Calculations on orthorhombic Hf$_{4}$Ti$_{4}$Si$_{5}$ [Cmmm, no. 65] with MACE-MPA-0 (machine-learned potential) (remark: doubtful: it relaxed to a cell whose proportions differ from the given one's by over 8%) yield a lowest q = 0 optical phonon frequency ν$_{opt}$ (minus sign if imaginary) of -55.16 cm-1.
Calculations on WVO4 [I-4m2] (started as F222) with GGA-PBE yield a net spin moment of 0.4 Bohr magnetons per atom.
Calculations on orthorhombic NaTaO$_{3}$ [Pnma, no. 62] (under 4 GPa pressure) with GGA-PBEsol yield a longest Na–X distance (X = first-shell neighbor) of 2.692 Å and a volume strain ε$_{V}$ of -2.944 %.
With HSE, we obtain for trigonal Ga$_{2}$ScB$_{3}$As$_{6}$ [P3m1, no. 156] a calculated E$_{gap}$ of 0.0 eV.